First-principles data

With r2SCAN, we obtain for Ti8P9 in P-3m1 a total magnetic moment per atom of 0.00 μB per atom. With r2SCAN, we obtain for a (110)-oriented Be1 Pt4 surface in I4/m an E_surf of 1.59 J m-2.